1. tetragonal Mn2PtSn [I-4m2]: r2SCAN+rVV10 magnetization M 0.0 μ_B/atom
2. monoclinic NaFe4S4 [P2/m]: r2SCAN+rVV10 magnetization M 0.0 μ_B/atom
3. tetragonal Li3I2Br [P42/mmc]: DFT-PBE magnetization M 0.0 μ_B/atom
4. cubic Zr3Pd3Bi4 [I-43d]: r2SCAN+rVV10 magnetization M 0.0 μ_B/atom
5. SrMgC4 [P42/nnm]: DFT (r2SCAN) magnetization M 0.0 μ_B/atom
6. RaMnO2 [P21/c]: r2SCAN+U magnetization M 0.0 μ_B/atom
7. cubic K2CrTcO6 [Fm-3m]: r2SCAN+U magnetization M 0.0 μ_B/atom
8. CsCoO2 [P212121]: r2SCAN+U magnetization M 0.0 μ_B/atom